Simulation summary

DFT-PBEsol predicts that the (010) surface of Zn<sub>2</sub>Al<sub>3</sub> in Immm, orthorhombic (7.1 Å thick film) has a mean density of states in a window of roughly ±0.2 eV centred on E<sub>F</sub> of 0.471 states/eV per atom. MACE-MPA-0 (machine-learned potential) predicts that a neutral B-site vacancy in rhombohedral BN (50-atom host supercell, N-rich regime) (remark: doubtful: it includes the strain energy of another functional's geometry) has a defect formation energy of 4.11 eV. DFT-r2SCAN gives a neutral Mg-on-Zn antisite (site 2 of 4) in Mg3Zn5O8 in Cm (32-atom cell) a mean outward NN displacement Δr around the defect of -0.011 angstrom and a maximum atomic displacement in the host lattice of 0.022 angstrom. HSE06@PBE gives a 2D form of Hf<sub>2</sub>SnS<sub>6</sub> in C2/m, monoclinic (1 monolayer) an IP of 7.15 eV.